DFT results

When ordered AlAs₀.₂₅Sb₀.₇₅ [Amm2] is calculated with PET-OMat-S (machine-learned potential), the formation energy per atom is -0.21 eV/atom.
We ran r2SCAN meta-GGA on monoclinic indium germanate (+1.5% (001) biaxial strain, out-of-plane dimension fixed) and found that its static k value is 15.6.
When ordered SnCl₁.₅Br₀.₅ [Cmcm] is calculated with r²SCANh, the calculated smallest direct gap is 3.636 eV.
We ran r²SCAN+D3(BJ)-ATM on LiInRuH6 [P312] and found that its lowest Γ-point phonon frequency excluding acoustic modes (imaginary reported as negative) is 82.29 cm^-1, its ε∞ (isotropic average) is 4.973, its orientationally averaged refractive index in the long-wavelength limit is 2.230 and its Δn (ne − no) is -0.504.